When TaZrCN (P4/mmm) (on the lattice of TaNbCN) is calculated with GGA-PBEsol, the electronic DOS in a window of about ±0.2 eV centered on the Fermi energy is 0.298 states/eV per atom and the average Fermi velocity is 9.376 10⁵ m/s. When AgWK₂I₆ (Fm3̄m, No. 225) is calculated with GGA-PBEsol, the calculated bandgap energy is 0.00 eV. We ran LDA on VKSO₆ (P2₁2₁2₁, No. 19) (+1.8% shear strain between [100] and [010]) and found that its average distance from each atom to its closest neighbor is 1.659 Å, its shortest V nearest-neighbour distance is 1.593 Å and its maximum first-shell bond length around vanadium is 1.787 Å. When ordered CoGe₀.₂₅Si₀.₇₅ (R3, No. 146) (+2.4% shear strain between [0001] and [11-20]) is calculated with GFN1-xTB (tight binding), the ΔE vs. the undeformed cell is 1.719 meV per atom and the shear stress component is 1.958 GPa. We ran GGA-PBEsol on AlGa₂P₃ (P3m1, No. 156) and found that its wavenumber of the lowest-lying optical phonon at the Brillouin zone centre (negative if imaginary) is 70.65 1/cm, its mean electronic dielectric constant ε∞ is 9.836 and its direction-averaged n(0) is 3.136. We ran GGA-PBEsol on InCdScO₄ (R3m, No. 160) (remark: doubtful) and found that its total (electronic + ionic) dielectric constant is 13.0. When ordered Li₀.₅Na₀.₅InSe₂ (I4̄, No. 82) is calculated with GGA-PBE, the calculated direct gap Eg,dir is 1.578 eV. We ran GGA-PBEsol on MoW₂Si₆ (C2/m, No. 12) (+0.75% biaxial strain in the (001) plane) and found that its cell volume per atom is 13.5 Å3/atom. When SnSSe (P2/m) (+3% uniaxial strain along [001], other dimensions held) is calculated with PBE+D3(BJ), the ΔE vs. the undeformed cell is 7.222 meV per atom and the tension-positive uniaxial stress is 3.105 GPa. We ran r2SCAN+rVV10 on Sr₃RbAsSe₂ (P4/mmm, No. 123) and found that its electronic DOS in a window of about ±0.2 eV centered on the Fermi energy is 0.208 states/eV per atom. We ran GFN1-xTB (tight binding) on wurtzite indium monoarsenide (P6₃mc, No. 186) (+1% uniaxial strain along [1-100]) and found that its wavenumber of the lowest-lying optical phonon at the Brillouin zone centre (negative if imaginary) is 14.54 1/cm. When bromine(III) fluoride (BrF₃) (Cmc2₁, No. 36) (+3% uniaxial strain along [001]) is calculated with r2SCAN+D3(BJ), the mh* (harmonic average over directions) is 1.874 m₀, the ΔE vs. the undeformed cell is 0.904 meV per atom and the tension-positive uniaxial stress is 0.750 GPa. When ordered HfGe₀.₅Si₀.₅O₄ (I4̄, No. 82) (-1% biaxial strain in the (100) plane) is calculated with GGA-PBE (remark: doubtful), the mh* (harmonic average over directions) is 1.408 m₀. We ran r²SCAN on an isolated sheet of ordered W₀.₅Mo₀.₅S₂ and found that its electron affinity is 5.93 eV. We ran LDA on ordered MgSn₀.₅Ge₀.₅O₃ (R3, No. 146) (remark: doubtful: it includes the strain energy of another functional's geometry) and found that its formation enthalpy is -2.43 eV atom⁻¹. We ran GGA-PBEsol on Al₃SbAs₂ (Imm2, No. 44) (remark: doubtful) and found that its mh* (harmonic average over directions) is 0.211 m₀.